{"compound": "3C-SiC", "system": "Cl_{C}, charge +3, no free-carrier scattering, 1e20 defects/cm³", "method": "PBEsol (partly with r2SCAN force constants) + T-matrix and Boltzmann transport", "remark": "the same calculation in r2SCAN missed its lab check on dopants that give free carriers; the defect's scattering is probably a little low; may not be converged in the phonon mesh; from a small supercell, whose images affect the defect strongly", "LTC at 300 K with the defect modelled solely by changes in interatomic force constants [W/(m K)]": 273}